| compound | system | method | result |
|---|---|---|---|
| gaseous H2NCH2CH2NH2⁺ | doublet, cation of: ethylenediamine | ωB97X-D3(BJ) | distance between bonded carbon and nitrogen atoms 1.347 Å; distance between bonded nitrogen and hydrogen atoms 1.009 Å; distance between bonded carbon and hydrogen atoms 1.086 Å; d(C–C) 1.914 Å |
| gaseous PhCN⁻ | doublet, anion of: benzonitrile | ωB97X-D3(BJ) | distance between bonded carbon and nitrogen atoms 1.173 Å; minimum bond length d_min(C–C) 1.378 Å; length of the longest carbon–carbon bond 1.450 Å; distance between bonded carbon and hydrogen atoms 1.095 Å |